(10-11)-oriented UBi2O6 surface in P-3m1, 9.5-Å-thick slab by r2SCAN → ionization potential 6.1 eV
(010)-oriented CsPdTe surface in C2/m, 4.6-Å-thick slab by PBEsol → ionization potential 3.3 eV